DFT-PBEsol gives a (001) slab of MoCaO4 (~8 Å thick, outermost O replaced by S) an electron affinity (EA) of 4.9 eV.
DFT-PBEsol predicts that the (11-20) surface of ScAlN2 (P3m1) (8.3 Å film) has an electron affinity (EA) of 2.2 eV.
DFT-PBEsol predicts that the (11-20) surface of AlBN2 (P3m1) (8.6 Å film) has an electron affinity (EA) of 2.5 eV.
DFT-HSE06 predicts that a (100)-oriented surface of TiZrO4 (Pmma, No. 51) (3.9 Å thick) has an electron affinity (EA) of 3.6 eV.
LAK predicts that a (010)-oriented surface of TaAgK2S4 (Fddd, No. 70) (13.5 Å thick) has an electron affinity (EA) of 3.0 eV.
DFT-r2SCAN gives the (11-20) surface of Ga3AlAs4 (P3m1) (6.0 Å film) an electron affinity (EA) of 4.4 eV.
DFT-PBEsol predicts that a two-dimensional structure of Sn3GeS4Se4 (remark: doubtful) has an electron affinity (EA) of 5.6 eV.
PW91 gives a (111)-oriented surface of cubic Mg2Ge (11.1 Å thick) an electron affinity (EA) of 2.8 eV.
DFT-PBEsol gives a (11-20)-oriented surface of Al3Ga2P4As (R3m, No. 160) (3.9 Å thick) an electron affinity (EA) of 3.8 eV.
revPBE gives a two-dimensional structure of Ge3H (outermost H replaced by F) an electron affinity (EA) of 6.9 eV.
DFT-PBE predicts that a (0001)-oriented surface of beta-Si3N4 (4.4 Å thick) has an electron affinity (EA) of 4.6 eV. In the lab, Si3N4 (amorphous) shows an electron affinity of 2 eV.
HSE06@PBE predicts that a (11-20)-oriented surface of SnGe2SeTe2 (P3m1, No. 156) (6.3 Å thick) has an electron affinity (EA) of 4.1 eV.